compound, space group, method, calculated E_g^dir (with SOC) [eV]
In2Ta3Cl9, C2/m, r2SCAN+rVV10, 1.29
In2Te5(I), -, r2SCAN+rVV10, 1.13